We ran DD-PBE0 on HSE06 geometries on the P–N complex (P_Si–N_O) in zircon (ZrSiO₄) (q = +1, S = 1/2, approximate Cs symmetry) and found that its net spin on all the N atoms is 0.84 electrons, its net spin on all the O atoms is 0.16 electrons, its net spin on all the P atoms is 0.01 electrons, its net spin on all the Si atoms is 0.00 electrons and its net spin on all the Zr atoms is -0.02 electrons.